{"formula": "monoclinic hafnium oxide", "case": "C_{O}-Nb_{Hf} complex, charge -2, spin 1/2, on the O site with 4 Hf at a mean 2.20 Å, about C1 symmetry, nucleus: C with 1 Nb at 1.99 Å and 3 Hf at 2.15 to 2.20 Å, part of the defect, 1.99 Å from the atom with the most spin", "xc": "PBEsol on HSE06 geometries", "isotropic ¹³C hyperfine coupling constant [MHz]": -9.64, "b(¹³C) (where A∥ = a + 2b) [MHz]": -2.67, "Voronoi spin population of the atom [electrons]": 0.014}
{"formula": "a single Zn adatom at a close-packed step of Rh(100)", "xc": "r2SCAN+rVV10", "remark": "the program warned about an electronic state; the slab's magnetism may be an artefact", "total-energy difference, adatom at the base of the step minus adatom on the terrace [eV]": -0.328}